Simulation summary

r2SCAN+rVV10 predicts that monoclinic Rb6I2Cl3 in C2/m has a formation energy of -1.82 eV atom⁻¹. r2SCAN+rVV10 predicts that KPbBeBr5 in C2/c has a formation energy of -1.28 eV atom⁻¹.